{"formula": "Si-site Cl at the (131) twin boundary in the C54 phase of TiSi₂", "case": "1 solute atom per 0.73 nm², axes chosen with a < b < c", "xc": "GGA-PBEsol", "remark": "not checked against measurements", "minimum segregation energy over all sites, relative to a substitutional site in bulk TiSi₂ (negative if bound) [eV]": -0.28}